Relaxed structures from a DFT study of P on Ge's site next to S on Ge's site in Ge (Fd-3m); at the measured lattice

They can include metastable forms, forms that only their symmetry keeps from distorting, and reference structures, such as a clean host or a free molecule. Many lattices were held, and may come from another functional. Learned potentials proposed many of the starting structures, and made any amorphous part.

A supercell with the defect (214 Ge, 1 P and 1 S atoms, charge +1), relaxed in r2SCAN:
216
Lattice="-16.9712 0.0001 0 -0.0001 16.9732 0 0 0 -16.9735" pbc="T T T"
Ge -10.627 0.702 -16.277
Ge -4.973 0.684 -16.312
Ge -7.815 3.531 -16.301
Ge -2.125 3.532 -16.287
Ge -16.267 6.362 -16.254
Ge -10.605 6.362 -16.256
Ge -13.435 9.194 -16.256
Ge -7.782 9.178 -16.268
Ge -16.267 12.024 -16.256
Ge -10.615 12.014 -16.267
Ge -4.955 12.003 -16.277
Ge -13.452 14.848 -16.268
Ge -7.792 14.839 -16.277
Ge -2.126 14.814 -16.301
Ge -16.293 0.708 -16.237
Ge -13.457 3.537 -16.247
Ge -4.949 6.336 -16.237
Ge -2.12 9.173 -16.247
Ge -12.029 2.121 -14.854
Ge -6.438 2.062 -14.927
Ge -9.2 10.592 -14.857
Ge -3.536 10.601 -14.854
Ge -12.037 13.43 -14.857
Ge -6.385 13.405 -14.873
Ge -9.225 16.245 -14.873
Ge -3.595 16.191 -14.927
Ge -0.742 2.156 -14.819
Ge -14.878 4.948 -14.822
Ge -9.189 4.942 -14.849
Ge -3.501 4.916 -14.819
Ge -12.024 7.773 -14.847
Ge -6.358 7.772 -14.848
Ge -0.71 7.751 -14.822
Ge -14.856 10.605 -14.847
Ge -0.716 13.441 -14.849
Ge -14.857 16.272 -14.848
Ge -2.18 0.612 -13.537
Ge -7.824 0.684 -13.457
Ge -5.045 3.477 -13.537
Ge -4.973 14.806 -13.457
Ge -13.44 0.708 -13.435
Ge -16.302 3.549 -13.37
Ge -10.616 3.535 -13.439
Ge -7.747 6.334 -13.435
Ge -2.109 6.327 -13.37
Ge -13.442 6.363 -13.427
Ge -16.266 9.187 -13.427
Ge -10.604 9.177 -13.432
Ge -4.949 9.19 -13.435
Ge -13.452 12.026 -13.432
Ge -7.791 12.002 -13.441
Ge -2.123 12.013 -13.439
Ge -10.628 14.839 -13.441
Ge -16.295 14.883 -13.435
S -3.868 1.789 -12.361
Ge -6.44 16.19 -12.076
Ge -14.844 2.128 -12.02
Ge -9.207 2.115 -12.03
Ge -6.327 4.912 -11.991
Ge -12.021 4.953 -12.02
Ge -14.833 7.796 -12.015
Ge -9.174 7.76 -12.023
Ge -3.529 7.785 -12.02
Ge -12.022 10.607 -12.024
Ge -6.365 10.6 -12.025
Ge -0.705 10.609 -12.02
Ge -9.217 13.414 -12.034
Ge -3.543 13.423 -12.03
Ge -14.869 13.456 -12.023
Ge -12.03 16.265 -12.025
Ge -0.746 16.303 -11.992
Ge -0.694 4.963 -11.878
Ge -5.043 0.614 -10.665
Ge -10.617 0.703 -10.608
Ge -16.303 0.776 -10.596
Ge -13.434 3.543 -10.6
Ge -7.798 3.53 -10.613
Ge -4.881 6.326 -10.596
Ge -16.22 6.409 -10.564
Ge -10.605 6.364 -10.607
Ge -13.426 9.204 -10.599
Ge -7.76 9.172 -10.606
Ge -2.114 9.195 -10.599
Ge -16.265 12.025 -10.607
Ge -10.618 12.012 -10.605
Ge -4.954 12.013 -10.608
Ge -7.817 14.813 -10.609
Ge -2.127 14.832 -10.613
Ge -13.458 14.87 -10.606
P -2.059 3.599 -10.537
Ge -12.021 2.126 -9.194
Ge -6.329 2.155 -9.231
Ge -0.69 2.269 -9.178
Ge -14.816 4.975 -9.172
Ge -9.192 4.955 -9.191
Ge -3.388 4.969 -9.178
Ge -6.331 7.749 -9.199
Ge -12.005 7.791 -9.191
Ge -0.683 7.813 -9.172
Ge -14.839 10.624 -9.191
Ge -9.178 10.602 -9.2
Ge -3.532 10.609 -9.193
Ge -6.363 13.438 -9.203
Ge -0.702 13.438 -9.191
Ge -12.027 13.452 -9.2
Ge -14.881 16.299 -9.199
Ge -9.192 16.268 -9.203
Ge -3.502 16.301 -9.231
Ge -13.443 0.716 -7.781
Ge -7.75 0.707 -7.808
Ge -2.107 0.773 -7.817
Ge -10.605 3.536 -7.78
Ge -4.884 3.55 -7.817
Ge -13.408 6.381 -7.763
Ge -7.767 6.361 -7.782
Ge -16.248 9.221 -7.763
Ge -10.593 9.2 -7.775
Ge -4.942 9.186 -7.781
Ge -13.429 12.037 -7.775
Ge -7.774 12.021 -7.782
Ge -2.122 12.025 -7.779
Ge -16.268 14.863 -7.782
Ge -10.609 14.856 -7.782
Ge -4.95 14.88 -7.808
Ge -16.219 3.583 -7.732
Ge -2.075 6.41 -7.731
Ge -9.174 2.123 -6.385
Ge -3.529 2.128 -6.363
Ge -6.333 4.948 -6.395
Ge -12.004 4.956 -6.355
Ge -14.838 7.791 -6.356
Ge -9.179 7.78 -6.366
Ge -12.015 10.614 -6.366
Ge -6.36 10.603 -6.374
Ge -0.702 10.625 -6.355
Ge -9.195 13.435 -6.376
Ge -14.849 13.451 -6.366
Ge -3.534 13.455 -6.385
Ge -12.027 16.27 -6.374
Ge -6.358 16.272 -6.373
Ge -0.71 16.297 -6.394
Ge -14.832 2.131 -6.349
Ge -0.681 4.977 -6.329
Ge -3.526 7.798 -6.349
Ge -16.266 0.716 -4.956
Ge -10.605 0.709 -4.968
Ge -4.948 0.709 -4.954
Ge -7.761 3.537 -4.97
Ge -4.941 6.363 -4.956
Ge -10.606 12.024 -4.95
Ge -4.949 12.024 -4.968
Ge -7.782 14.848 -4.966
Ge -2.121 14.869 -4.97
Ge -13.426 3.545 -4.94
Ge -2.114 3.544 -4.948
Ge -16.245 6.384 -4.92
Ge -10.593 6.368 -4.943
Ge -13.428 9.202 -4.942
Ge -7.772 9.193 -4.949
Ge -2.113 9.203 -4.939
Ge -16.261 12.037 -4.943
Ge -13.437 14.858 -4.949
Ge -6.369 13.43 -3.554
Ge -9.2 16.262 -3.554
Ge -12.021 2.122 -3.539
Ge -6.365 2.121 -3.545
Ge -0.704 2.126 -3.537
Ge -9.177 4.946 -3.542
Ge -14.836 4.957 -3.52
Ge -3.531 4.953 -3.537
Ge -12.015 7.78 -3.532
Ge -6.359 7.772 -3.542
Ge -0.701 7.793 -3.521
Ge -14.849 10.614 -3.532
Ge -9.193 10.605 -3.541
Ge -3.536 10.609 -3.539
Ge -12.025 13.437 -3.541
Ge -0.711 13.453 -3.542
Ge -14.857 16.271 -3.542
Ge -3.537 16.266 -3.545
Ge -13.452 0.709 -2.118
Ge -7.791 0.702 -2.142
Ge -2.123 0.704 -2.13
Ge -16.264 3.537 -2.119
Ge -10.618 3.539 -2.13
Ge -4.953 3.535 -2.13
Ge -13.428 6.369 -2.105
Ge -7.772 6.361 -2.12
Ge -2.12 6.365 -2.119
Ge -16.26 9.201 -2.105
Ge -10.606 9.192 -2.119
Ge -4.948 9.177 -2.118
Ge -13.438 12.024 -2.119
Ge -7.781 12.015 -2.128
Ge -2.119 12.012 -2.13
Ge -10.615 14.849 -2.128
Ge -4.955 14.839 -2.142
Ge -16.268 14.859 -2.12
Ge -14.867 2.124 -0.692
Ge -9.215 2.11 -0.732
Ge -3.542 2.115 -0.722
Ge -12.025 4.947 -0.692
Ge -6.361 4.941 -0.706
Ge -0.7 4.957 -0.711
Ge -14.848 7.782 -0.695
Ge -9.194 7.77 -0.71
Ge -3.533 7.762 -0.692
Ge -12.025 10.605 -0.709
Ge -6.368 10.593 -0.716
Ge -0.711 10.605 -0.692
Ge -14.859 13.436 -0.71
Ge -9.202 13.428 -0.717
Ge -3.547 13.415 -0.732
Ge -6.386 16.244 -0.742
Ge -12.037 16.262 -0.716
Ge -0.717 16.269 -0.706
